Computed values

Q: What does r²SCAN+rVV10 give for an O vacancy near the interface of amorphous HfO2 on monolayer WS2 (6.1 Å into the amorphous HfO2 from interface 1, total charge +1, reaction: H in the O vacancy → the vacancy + H on a nearby anion) (remark: one path at one site in one model; only H's modes are counted, with one too many at the saddle; not checked against measurements)?
A: The forward-barrier shift from zero-point motion with hydrogen is -0.025 eV, the ΔE_ZPE‡ (forward, D) is -0.017 eV, the ZPVE correction to the reverse reaction barrier with H is -0.128 eV, the ΔE_ZPE,rev (D) is -0.091 eV, the zero-point vibrational energy (ZPVE) correction to the energy of reaction, with H is 0.103 eV and the difference in zero-point energy between products and reactants, with deuterium is 0.073 eV.

Task: estimate the binary-encounter-Bethe (BEB) theory on Hartree-Fock orbitals with an ωB97M-V threshold result for gaseous LuO (name: lutetium monoxide) (remark: not checked against measurements; Hartree-Fock's electronic state may differ from DFT's).
Answer: electron-impact TICS at 50 eV 6.30 Å², electron-impact TICS at 70 eV 6.55 Å², electron-impact TICS at 100 eV 6.43 Å², electron-impact TICS at 200 eV 5.41 Å², electron-impact TICS at 500 eV 3.59 Å² and electron-impact TICS at 1000 eV 2.39 Å²

Task: estimate the transition-state theory on r²SCAN+rVV10 result for the reaction AlCl3 → AlCl2* + Cl* on bare Ru(0001) slab (1.01 nm² supercell, gas pressure 10 Pa) (remark: this method missed its lab check on sticking probabilities; the product can fall back, so it assumes a further step that takes 1 s).
Answer: log10(net TOF / s⁻¹) at 150 °C, without competing reactions 3.1, log10(net TOF / s⁻¹) at 250 °C, without competing reactions 2.5, log10(net TOF / s⁻¹) at 350 °C, without competing reactions 2.1 and log10(net TOF / s⁻¹) at 450 °C, without competing reactions 1.8

Task: estimate the B3LYP-D4/C-PCM result for aqueous-phase Si–C bond cleavage by H2O in a Si(OSiH3)2(OH)-CH3 cluster model of low-k organosilicate glass (in neat water with 3 additional explicit waters, associative route) (remark: this method missed its lab check).
Answer: ΔG at 25 °C from the lower to the upper of the two points defining the ωB97M-V barrier 221.3 kJ/mol

Q: What does HISS give for La-site Zn in A-type lanthanum oxide (total spin moment of 1 μB in the -2 charge state and 0 μB in the -3 charge state) (remark: one charge is never the lowest (negative U))?
A: The mass-weighted structural difference ΔQ = (Σ mi ΔR_i²)^½ between charge states -2 and -3 is 5.06 amu^½ Å and the ΔR_max between charge states -2 and -3 is 0.47 Å.

Task: estimate the DD-PBE0 result for Cl_i defect in amorphous In-Ga oxide, cation ratio In:Ga = 1:5 (at a site where it rests at charge -1 as a chloride ion, with Cl bonded to Ga at 2.43 Å, Fermi level at the conduction band minimum, against ½Cl2) (remark: a learned potential made the glass; not checked against measurements; one site in one model).
Answer: formation energy in charge state -1 -1.99 eV

Q: What does B2GP-PLYP-D3(BJ)//ωB97X-D3(BJ) give for dissociative electron capture by gaseous AsOF2 to give AsF2 + O⁻ (remark: not checked against measurements)?
A: The thermodynamic threshold energy at 0 K is 1.80 eV.

Q: What does r²SCAN+rVV10 give for the reaction Si-O + H2O → Si-OH + H-O of one molecule with one Si-O bond in amorphous ZrSiO4 (lowest found in a search over such bonds) (remark: barely checked against measurements; a learned potential made the glass; probably about 0.2 eV too low, to judge by coupled cluster on molecules; the search is unsure in glasses with a metal)?
A: The ΔE‡ (relative to the separated gas molecule and glass) is -0.07 eV.

Q: What does ωB97M-V//ωB97X-D3(BJ) give for the Co(CO)2(NH3)⁺ + NO⁻ channel in the electron-impact ion-pair dissociation of gas-phase Co(CO)2(NO)(NH3) (remark: not checked against measurements; spin-contaminated)?
A: The thermodynamic threshold energy at 0 K is 7.26 eV.

Task: estimate the r²SCAN+SOC result for Na2In (C2221) (r2SCAN structure, axes a < c < b) (remark: its Fermi surface is small, so slight doping could change this greatly).
Answer: specific Sharvin conductance, (001) plane 0.0257 ×10¹⁵ S/m², specific Sharvin conductance, (100) plane 0.0255 ×10¹⁵ S/m², specific Sharvin conductance, (010) plane 0.0206 ×10¹⁵ S/m², specific Sharvin conductance, (110) plane 0.0242 ×10¹⁵ S/m², specific Sharvin conductance, (101) plane 0.0259 ×10¹⁵ S/m² and specific Sharvin conductance, (011) plane 0.0253 ×10¹⁵ S/m²

Task: estimate the rev-vdW-DF2 result for the reaction Mo(NH2)(HF)F2* → Mo(NH2)F2* + HF* on Mo/N-terminated β-Mo2N(001) (remark: this method puts whole depositions too far uphill).
Answer: energy change of the surface reaction, each species adsorbed on its own -0.16 eV

Q: What does CCSD(T) with measured sublimation enthalpies give for the reaction Mo((CH3)3CN)2Cl2(g) + 1/3 O3(g) → Mo(s) + 2 CH3C(CH3)NH(g) + 1/2 C2H4(g) + CO(g) + 2 HCl(g)?
A: The ΔH_rxn(298 K) is 0.34 eV.

Task: estimate the PBEsol result for wurtzite Al0.75Sc0.25N containing 8.33 at.% boron relative to total cations (no applied stress, one SQS realization with cell contents Al32Sc12B4N48) (remark: the same calculation in HSE06 missed its lab check).
Answer: calculated bandgap (counting any defect levels) 2.2 eV

Q: What does transition-state theory on r²SCAN+rVV10 give for (1-ethyl-1,4-cyclohexadiene)(ethylbenzene)ruthenium adsorbed on a full inhibitor layer of trimethoxy(propyl)silane (bound by Si(nPr)(OMe)3 + H* → SiC5H13O2* + CH4O; 2.8 per nm²) on amorphous SiO2 surface bearing 4.1 OH groups per nm² (1.45 nm² supercell, gas pressure 10 Pa) (remark: not checked against measurements; crowded by its periodic images; one patch of a glass that a learned potential made; the slab has a lower form; with estimated vibrations)?
A: The log10(equilibrium coverage) of the molecularly adsorbed species at 250 °C, as a fraction of sites and with reactions neglected is -10.3.

Q: What does rev-vdW-DF2 give for the reaction SiHOCH3* → CH3O* + SiH* on Si-terminated TaSi2(10-12) (remark: not checked against measurements; the surface itself rearranges)?
A: The energy change of the surface reaction, each species adsorbed on its own is -0.33 eV.

Task: estimate the r2SCAN result for an O atom (bonded to 3 In; 3.03 Å from the defect) (the lower in coupling of 2 such) at an O vacancy (charge 0; the missing O was bonded to 4 In; nearest metals In at 1.6 Å, In at 1.8 Å, In at 2.2 Å, In at 2.5 Å and In at 3.6 Å) in In2O3 in the amorphous phase (remark: such values missed their lab check; a learned potential made the glass).
Answer: nuclear quadrupole coupling constant C_Q of ¹⁷O 3.51 MHz and quadrupolar asymmetry parameter ηQ 0.10

Q: What does LDA + Kubo-Greenwood on PBEsol geometries give for randomly placed Si atoms on Ta sites in Ta (Im-3m) (12.0 per 100 lattice sites, atoms at rest, averaged over directions) (remark: not checked against measurements)?
A: The residual resistivity ρ0 is 64.7 μΩ cm and the residual resistivity per unit defect concentration is 5.4 μΩ cm per % of sites.

Task: estimate the LAK on r²SCAN geometries result for an O atom (bonded to 2 In, 1 Ga and 1 Zn; 3.53 Å from the defect) at an O vacancy (charge 0; the missing O was bonded to 3 In and 1 Ga; nearest metals In at 1.6 Å, In at 2.2 Å, In at 2.5 Å, Ga at 2.6 Å and Zn at 3.4 Å) in a-InGaZnO4 at a low density of 4.75 g/cm³ (remark: such values missed their lab check; a learned potential made the glass).
Answer: nuclear quadrupole coupling constant C_Q of ¹⁷O -1.86 MHz

Task: estimate the RPBE + transition-state theory with a kT/h prefactor result for a Si dangling bond (backed by two N and one O) near the interface of Si4O5N2 on Si(001) (1.9 Å into the amorphous Si4O5N2 from interface 1, total charge 0, reaction: Si-H → bare Si + H on a nearby anion) (remark: one path at one site in one model; not checked against measurements).
Answer: decadic logarithm of the forward rate constant in 1/s, corrected for zero-point energy, at 125 °C -24.7, decadic logarithm of the forward rate constant in 1/s, corrected for zero-point energy, at 400 °C -9.1, zero-point-corrected log10 of the reverse reaction rate in s⁻¹ at 125 °C 7.6 and zero-point-corrected log10 of the reverse reaction rate in s⁻¹ at 400 °C 10.0

Task: estimate the r²SCAN with half a core hole result for an O atom (neighbours Ga at 1.82 Å (which has 4 O), Zn at 1.92 Å (4 O), Zn at 1.93 Å (4 O)) in a-In–Ga–Zn–O with cation ratio In:Ga:Zn = 1:2:1 (quenched configuration 2, free of defects, after an energy-lowering rearrangement, broadening width 1 eV, measured ZnO peak used as the energy calibration standard) (remark: such values missed their lab check; a learned potential made the glass).
Answer: O K-edge absorption threshold (taken at a cross-section of 0.25 Mb) 532.33 eV, E_centroid (O K-edge XAS, 528–548 eV) 539.20 eV, O K-edge XAS peak position (1st of 4 peaks) 534.8 eV, E_peak (O K-edge XAS, 2nd of 4 peaks) 537.2 eV, O K-edge XANES peak position (peak 3 of 4) 540.6 eV and photon energy of the 4th of 4 absorption maxima at the oxygen K edge 546.2 eV

Q: What does ωB97M-V/C-PCM//B3LYP-D4 give for the wet-etch step in which HF in water breaks the Ge-Si bond of the SiGe cluster model GeH2(SiH3)-SiH3 (direct mechanism with no adduct intermediate, 3 additional explicit waters, etchant concentration 1 mol/L) (remark: this method missed its lab check)?
A: The Gibbs free energy of association of the separated reactants into the reactant complex at 25 °C is 38.7 kJ/mol, the Gibbs energy of the transition state relative to the separated reactants (Ge-F forms, Ge-O forms, Ge-Si breaks and H transfer, 25 °C) is 182.8 kJ/mol and the ΔG(separated reactants → product complex) at 25 °C is 22.0 kJ/mol.

Q: What does ωB97X-D3(BJ) give for the reactant complex of the gas-phase reaction HN(CH3)2 + Si(OH)3(Si(OH)3) → SiH(OH)3 + Si(OH)3(N(CH3)2) (singlet; second reactant: a molecular model of an oxygen vacancy, which is an Si-Si bond; surface modeled: silica)?
A: The S − ΣS(free reactants) at 298 K, 1 bar is -158.2 J/(mol K), the N–H bond length (additional bond between the reactants) is 1.71 Å, the MBO of the extra N–H bond between the two reactants is 0.13 and the Hirshfeld fragment charge (first reactant) is 0.13 e.

Task: estimate the LAK on r²SCAN geometries result for Si3Ge:N (P-4m2, 12.5% of Ge sites, [N] = 1.5×10²¹ cm⁻³) (ordered alloy, periodic array of neutral dopants, at the undoped r2SCAN lattice, site symmetry m, no spin-orbit coupling) (remark: not checked against measurements; another form is close in energy, and other methods may prefer it).
Answer: energy of the conduction valley at 0.33 of the way from Γ to Z relative to the band edge (undoped host) 0.156 eV and change on doping in the energy of the conduction valley at 0.33 of the way from Γ to Z relative to the band edge 0.047 eV

Q: What does PBEsol ΔSCF on r²SCAN geometries give for interstitial H in wurtzite ZnO (P63mc) (charge +1, atom: Zn with 4 O at 1.91 to 2.26 Å and 3 Zn at 2.74 Å, 2.1 Å from the defect) (remark: such values missed their lab check, which had only other elements)?
A: The Zn 2p core-electron binding energy shift (ΔCEBE) relative to the pristine lattice is 1.05 eV.

Task: estimate the r²SCAN-D4//ωB97X-D3(BJ) result for gaseous As2 (name: diarsenic) (remark: not checked against measurements).
Answer: EA_vert 0.81 eV, EA (adiabatic) 0.98 eV and anion vertical detachment energy 1.02 eV

Q: What does r²SCAN+rVV10 with PBEsol's Born charges and ε∞ give for Sc-doped rutile TiO2 with 2 Sc replacing Ti and 2 interstitial H per 8 formula units (most stable of the configurations considered, sp. gr. P1, a ≤ b (ideal rutile axes), single domain at 0 K, cell fixed at its stress-free shape and volume) (remark: this method missed its lab check; undoped rutile TiO2 comes out much too soft)?
A: The εr along c between E = −1 and +1 MV/cm is 42.7, the induced dipole moment per unit volume at 1 MV/cm along +c or −c, whichever is dielectrically stiffer is 3.67 μC/cm², the energy storage density at 1 MV/cm in the stiffer direction along the c axis is 1.82 J/cm³, the ΔPc at 1 MV/cm (E ∥ c, softer sense) is 3.72 μC/cm² and the stored energy density at 1 MV/cm along c (softer field polarity) is 1.85 J/cm³.

Task: estimate the rev-vdW-DF2 result for Ni in place of one Ru atom 4.2 Å below the Ru/Si-terminated CsCl-type RuSi(110) surface.
Answer: signed vertical distance of Ni above the clean slab's top atoms -4.28 Å, off-site displacement of Ni 0.04 Å, r(Ni–nearest Si) 2.51 Å, r(Ni–nearest Ru) 2.83 Å, AIM atomic charge q_Ni -0.18 e and greatest distance moved by a host atom 0.11 Å

Task: estimate the HSE06 at r²SCAN's lattice result for the P–O complex (P_Si–O_N) in beta-silicon nitride (P6_3/m, hexagonal) (Cs-symmetric defect, net charge 0).
Answer: average distance between the defect O atom and 2 neighboring Si atoms 1.637 Å

Task: estimate the RPBE//rev-vdW-DF2 result for Al(CH3CH(CH2)CH3)Cl(ad) dissociation to AlCl(ad) + CH3CH(CH2)CH3(ad) over Al3Ti(110) with Al termination (remark: this method puts whole depositions too far uphill).
Answer: energy change of the surface reaction, each species adsorbed on its own 0.38 eV

Task: estimate the r²SCAN+rVV10 result for antipolar orthorhombic (Pbca) ZrO2 with Sr on 3.12% of the cation sites and compensating vacancies on 1.56% of the O sites (clamped to the polar phase's (111) plane at -3% biaxial strain, in its own lowest orientation, one quasi-random Zr31SrO63 cell).
Answer: effective coordination number of strontium 6.0, average bond distance of Sr to its bonded neighbors 2.439 Å, effective coordination number of zirconium 6.7, average bond distance of Zr to its bonded neighbors 2.125 Å, effective coordination number of oxygen 3.4 and average bond distance of O to its bonded neighbors 2.126 Å

Task: estimate the PBE0-D3(BJ) result for the gas-phase reaction V(OEt)4 → VH(OEt)3 + MeCHO.
Answer: imaginary frequency of the transition state (absolute value) 158 cm-1, transition-state C-H bond length (bond being broken) 1.977 Å, transition-state V-O bond length (bond being broken) 2.288 Å and V-H distance of the forming bond at the TS 1.678 Å

Task: estimate the r²SCAN+rVV10 result for one Ta atom on a substrate-free 1H-WSe2 single layer with an isolated Se vacancy in the upper atomic plane of Se (adsorbed state for incidence from below).
Answer: Bader effective charge of Ta, positive for electron loss 0.72 e, Hirshfeld spin population of Ta, N↑ − N↓ 3.24 Bohr magnetons, N↑ − N↓ 3 Bohr magnetons and closest Ta–Se distance 2.65 Å